Calculated properties

tetragonal Au3NaTe4Zr [P-42m], (100)-plane biaxial strain: -3.6%, cell clamped out of plane; r2SCAN+SOC (remark: doubtful); harmonic average of the effective mass of holes over crystal directions 0.860 m_e
rhombohedral Au3SSe3V [R3m]; TASK; harmonic average of the effective mass of holes over crystal directions 0.466 m_e
triclinic C12H10CuN12 [P-1], (001)-plane biaxial strain: +1.5%, cell clamped out of plane; r2SCAN+D4 (remark: doubtful); harmonic average of the effective mass of holes over crystal directions 2.855 m_e
tetragonal Ba2LuO6Ta [P4/mmm]; DFT (r2SCAN) (remark: doubtful); harmonic average of the effective mass of holes over crystal directions 0.792 m_e
monoclinic Cl3F3GeSi [C2/m]; HSE06+D3 (remark: doubtful); harmonic average of the effective mass of holes over crystal directions 2.190 m_e
rhombohedral Al2In2Sb5Sc [R3m]; DFT (PBEsol) (remark: doubtful: the gap is so narrow that the bands may be inverted); harmonic average of the effective mass of holes over crystal directions 0.136 m_e
monoclinic C21H12OTe2 [P2/c]; r2SCAN+D3(BJ); harmonic average of the effective mass of holes over crystal directions 1.079 m_e
rhombohedral BiLaO6Sn2 [R-3], uniaxial [11-20] strain of +1.5%; DFT (PBEsol) (remark: doubtful); harmonic average of the effective mass of holes over crystal directions 1.704 m_e